compound  case  functional  remark  log10 of the rate constant of crossing the barrier in s⁻¹ (from the adsorbed state, 300 °C)  log10 of the rate constant of crossing the barrier in s⁻¹ (from the adsorbed state, 400 °C)
α-cristobalite SiO2(101) with 4.9 single silanols per nm²  reaction O-SbCl2* + H2S → O-SbCl(SH)* + HCl (co-reactant's ligand exchange; following O-H* + SbCl3 → O-SbCl2* + HCl; the grafted Sb is bonded to one O of the surface), 1.63 nm² cell  transition-state theory on ωB97M-V//r2SCAN+rVV10 with a CCSD(T) cluster correction  r2SCAN+rVV10 missed its lab check on barriers; a higher saddle may lie on the way  3.0  4.2